| crystal | symmetry | theory | result |
|---|---|---|---|
| MgSrTl2Cl6 | R-3 | r²SCAN+rVV10 | Tl-site Vzz 4.25 ×10²¹ V/m²; EFG asymmetry parameter η at the Tl site 0.00; Sr-site Vzz 3.28 ×10²¹ V/m²; EFG asymmetry parameter η at the Sr site 0.00; Sr NQCC (absolute value) 24.2 MHz; highest pure quadrupole resonance frequency of strontium 4.03 MHz |
| FeZnSiO4 | Cmcm | r²SCAN+U | Zn-site Vzz 7.36 ×10²¹ V/m²; EFG asymmetry parameter η at the Zn site 0.96; Zn NQCC (absolute value) 21.7 MHz; highest pure quadrupole resonance frequency of zinc 5.78 MHz; Fe-site Vzz 16.2 ×10²¹ V/m²; EFG asymmetry parameter η at the Fe site 0.49 |
| CaZrTi2O7 | C2/c | DFT (r2SCAN) | Ca-site Vzz -1.12 ×10²¹ V/m²; EFG asymmetry parameter η at the Ca site 0.60; Ca NQCC (absolute value) 1.11 MHz; highest pure quadrupole resonance frequency of calcium 0.228 MHz; Zr-site Vzz 4.56 ×10²¹ V/m²; EFG asymmetry parameter η at the Zr site 0.45 |
| K2AgBiF6 | P21/c | DFT (r2SCAN) | K-site Vzz -1.37 ×10²¹ V/m²; EFG asymmetry parameter η at the K site 0.93; K NQCC (absolute value) 2.00 MHz; highest pure quadrupole resonance frequency of potassium 1.13 MHz; Ag-site Vzz -2.46 ×10²¹ V/m²; EFG asymmetry parameter η at the Ag site 0.33 |
| Pt4La2SbAs3 | P-4m2 | DFT (r2SCAN) | La-site Vzz 0.59 ×10²¹ V/m²; EFG asymmetry parameter η at the La site 0.85; La NQCC (absolute value) 2.92 MHz; highest pure quadrupole resonance frequency of lanthanum 0.578 MHz; Sb-site Vzz -12.5 ×10²¹ V/m²; EFG asymmetry parameter η at the Sb site 0.00 |
| ThPaNi2As2 | P-3m1 | DFT (r2SCAN) | Th-site Vzz -2.63 ×10²¹ V/m²; EFG asymmetry parameter η at the Th site 0.00; Th NQCC (absolute value) 198 MHz; highest pure quadrupole resonance frequency of thorium 59.4 MHz; Ni-site Vzz 0.30 ×10²¹ V/m²; EFG asymmetry parameter η at the Ni site 0.00 |
| SnGa3Pt4Ca2 | P-4m2 | DFT (r2SCAN) | Ca-site Vzz 1.47 ×10²¹ V/m²; EFG asymmetry parameter η at the Ca site 0.10; Ca NQCC (absolute value) 1.45 MHz; highest pure quadrupole resonance frequency of calcium 0.311 MHz; Sn-site Vzz -10.7 ×10²¹ V/m²; EFG asymmetry parameter η at the Sn site 0.00 |
| YMg2Ag4Zn | R-3m | DFT (r2SCAN) | Y-site Vzz -2.28 ×10²¹ V/m²; EFG asymmetry parameter η at the Y site 0.00; Mg-site Vzz 0.94 ×10²¹ V/m²; EFG asymmetry parameter η at the Mg site 0.00; Mg NQCC (absolute value) 4.50 MHz; highest pure quadrupole resonance frequency of magnesium 1.35 MHz |
| In2CuCsBr8 | R-3 | r²SCAN+rVV10 | Cs-site Vzz 1.15 ×10²¹ V/m²; EFG asymmetry parameter η at the Cs site 0.00; Cs NQCC (absolute value) 0.096 MHz; highest pure quadrupole resonance frequency of cesium 0.021 MHz; Cu-site Vzz -0.76 ×10²¹ V/m²; EFG asymmetry parameter η at the Cu site 0.00 |
| PaBe2Rb3O6 | P-3m1 | DFT (r2SCAN) | O-site Vzz -2.30 ×10²¹ V/m²; EFG asymmetry parameter η at the O site 0.37; O NQCC (absolute value) 1.42 MHz; highest pure quadrupole resonance frequency of oxygen 0.416 MHz |
| AlFe3Nb2 | P6_3/mmc | DFT (r2SCAN) | Nb-site Vzz -0.24 ×10²¹ V/m²; EFG asymmetry parameter η at the Nb site 0.00; Nb NQCC (absolute value) 1.84 MHz; highest pure quadrupole resonance frequency of niobium 0.307 MHz; Fe-site Vzz -4.08 ×10²¹ V/m²; EFG asymmetry parameter η at the Fe site 0.03 |
| Sc4Y2C3S3 | C2/c | DFT (r2SCAN) | Y-site Vzz -1.59 ×10²¹ V/m²; EFG asymmetry parameter η at the Y site 0.49 |
| TaMnNi | Imma | DFT (r2SCAN) | Ta-site Vzz -5.36 ×10²¹ V/m²; EFG asymmetry parameter η at the Ta site 0.68; Ta NQCC (absolute value) 411 MHz; highest pure quadrupole resonance frequency of tantalum 83.7 MHz; Mn-site Vzz -1.71 ×10²¹ V/m²; EFG asymmetry parameter η at the Mn site 0.66 |
| AlTc3O12 | R3c | DFT (r2SCAN) | Al-site Vzz -0.139 ×10²¹ V/m²; EFG asymmetry parameter η at the Al site 0.00; Al NQCC (absolute value) 0.494 MHz; highest pure quadrupole resonance frequency of aluminum 0.148 MHz; Tc-site Vzz -4.85 ×10²¹ V/m²; EFG asymmetry parameter η at the Tc site 0.23 |
| Ag2BaSb2 | P4/nmm | r²SCAN+rVV10 | Ba-site Vzz 2.71 ×10²¹ V/m²; EFG asymmetry parameter η at the Ba site 0.00; Ba NQCC (absolute value) 15.5 MHz; highest pure quadrupole resonance frequency of barium 7.73 MHz |
| PbGa2I2Br2 | C2/m | r²SCAN+rVV10 | I-site Vzz -18.1 ×10²¹ V/m²; EFG asymmetry parameter η at the I site 0.16; I NQCC (absolute value) 301 MHz; highest pure quadrupole resonance frequency of iodine 89.8 MHz; Br-site Vzz 9.04 ×10²¹ V/m²; EFG asymmetry parameter η at the Br site 0.06 |
| In9ScY2 | P4/mmm | DFT (r2SCAN) | Y-site Vzz 0.57 ×10²¹ V/m²; EFG asymmetry parameter η at the Y site 0.00; Sc-site Vzz -0.52 ×10²¹ V/m²; EFG asymmetry parameter η at the Sc site 0.00; Sc NQCC (absolute value) 2.75 MHz; highest pure quadrupole resonance frequency of scandium 0.589 MHz |
| PtAu2Zn2 | Cmmm | DFT (r2SCAN) | Zn-site Vzz -2.60 ×10²¹ V/m²; EFG asymmetry parameter η at the Zn site 0.61; Zn NQCC (absolute value) 7.68 MHz; highest pure quadrupole resonance frequency of zinc 2.17 MHz |
| GaCoHf | P-62m | DFT (r2SCAN) | Hf-site Vzz 9.72 ×10²¹ V/m²; EFG asymmetry parameter η at the Hf site 0.16; Hf NQCC (absolute value) 792 MHz; highest pure quadrupole resonance frequency of hafnium 169 MHz; Ga-site Vzz 4.21 ×10²¹ V/m²; EFG asymmetry parameter η at the Ga site 0.33 |
| SnAg2EuS4 | I222 | DFT (r2SCAN) | Ag-site Vzz -13.0 ×10²¹ V/m²; EFG asymmetry parameter η at the Ag site 0.92; Eu-site Vzz -5.49 ×10²¹ V/m²; EFG asymmetry parameter η at the Eu site 0.09; Eu NQCC (absolute value) 120 MHz; highest pure quadrupole resonance frequency of europium 35.9 MHz |
| Rb12O5F2 | C2/m | r²SCAN+rVV10 | F-site Vzz 0.81 ×10²¹ V/m²; EFG asymmetry parameter η at the F site 0.28 |
| Zn3Ni2La | P6/mmm | DFT (r2SCAN) | La-site Vzz 17.6 ×10²¹ V/m²; EFG asymmetry parameter η at the La site 0.00; La NQCC (absolute value) 87.8 MHz; highest pure quadrupole resonance frequency of lanthanum 18.8 MHz; Ni-site Vzz 2.48 ×10²¹ V/m²; EFG asymmetry parameter η at the Ni site 0.00 |
| ScPbCsCl6 | P312 | r²SCAN+rVV10 | Cs-site Vzz -3.24 ×10²¹ V/m²; EFG asymmetry parameter η at the Cs site 0.00; Cs NQCC (absolute value) 0.268 MHz; highest pure quadrupole resonance frequency of cesium 0.058 MHz; Pb-site Vzz 6.39 ×10²¹ V/m²; EFG asymmetry parameter η at the Pb site 0.00 |
| Sr2MgRh2 | Immm | DFT (r2SCAN) | Sr-site Vzz -5.90 ×10²¹ V/m²; EFG asymmetry parameter η at the Sr site 0.47; Sr NQCC (absolute value) 43.5 MHz; highest pure quadrupole resonance frequency of strontium 7.13 MHz; Mg-site Vzz 2.61 ×10²¹ V/m²; EFG asymmetry parameter η at the Mg site 0.61 |
| MgHgSe2 | Cm | r²SCAN+rVV10 | Mg-site Vzz 0.53 ×10²¹ V/m²; EFG asymmetry parameter η at the Mg site 0.61; Mg NQCC (absolute value) 2.57 MHz; highest pure quadrupole resonance frequency of magnesium 0.727 MHz |
| Y2Co2Zn | C2/c | DFT (r2SCAN) | Y-site Vzz 5.79 ×10²¹ V/m²; EFG asymmetry parameter η at the Y site 0.85; Co-site Vzz -1.34 ×10²¹ V/m²; EFG asymmetry parameter η at the Co site 0.03; Co NQCC (absolute value) 13.6 MHz; highest pure quadrupole resonance frequency of cobalt 2.91 MHz |
| Al7Sr2Ge | P4mm | DFT (r2SCAN) | Ge-site Vzz -0.38 ×10²¹ V/m²; EFG asymmetry parameter η at the Ge site 0.00; Ge NQCC (absolute value) 1.82 MHz; highest pure quadrupole resonance frequency of germanium 0.304 MHz |
| Al3Zn | R-3m | DFT (r2SCAN) | Zn-site Vzz -2.02 ×10²¹ V/m²; EFG asymmetry parameter η at the Zn site 0.00; Zn NQCC (absolute value) 5.95 MHz; highest pure quadrupole resonance frequency of zinc 1.79 MHz |
| HfBiSe | C2/m | r²SCAN+rVV10 | Bi-site Vzz -55.0 ×10²¹ V/m²; EFG asymmetry parameter η at the Bi site 0.18; Bi NQCC (absolute value) 561 MHz; highest pure quadrupole resonance frequency of bismuth 93.3 MHz; Hf-site Vzz 11.3 ×10²¹ V/m²; EFG asymmetry parameter η at the Hf site 0.09 |
| InHfPt2 | P6_3/mmc | DFT (r2SCAN) | Hf-site Vzz -19.8 ×10²¹ V/m²; EFG asymmetry parameter η at the Hf site 0.00; Hf NQCC (absolute value) 1612 MHz; highest pure quadrupole resonance frequency of hafnium 345 MHz; In-site Vzz 22.1 ×10²¹ V/m²; EFG asymmetry parameter η at the In site 0.00 |
| AlPt2Ba | R-3m | DFT (r2SCAN) | Ba-site Vzz -15.7 ×10²¹ V/m²; EFG asymmetry parameter η at the Ba site 0.00; Ba NQCC (absolute value) 89.5 MHz; highest pure quadrupole resonance frequency of barium 44.7 MHz; Al-site Vzz 3.42 ×10²¹ V/m²; EFG asymmetry parameter η at the Al site 0.00 |
| CeLaTl2S4 | P2/m | r²SCAN+rVV10 | La-site Vzz 5.80 ×10²¹ V/m²; EFG asymmetry parameter η at the La site 0.08; La NQCC (absolute value) 28.9 MHz; highest pure quadrupole resonance frequency of lanthanum 6.18 MHz |